First-principles data

Compound & System & Functional & Remark & Lowest frequency of resonant phonon scattering, identified from phase shifts, sharp or broad [THz] \\
\hline
2H-aluminum nitride & point defect O_i, neutral & r2SCAN + T-matrix & not checked against measurements & 5.0 \\